{"formula": "cobalt impurity at the CSL Σ5 (210)[001] symmetric tilt boundary in fcc copper", "case": "substituting for Cu 1.1 Å from the boundary plane, one solute atom per 0.86 nm²", "xc": "r2SCAN", "remark": "this method missed its lab check", "segregation energy from a substitutional site in bulk Cu (negative if bound) [eV]": 0.10}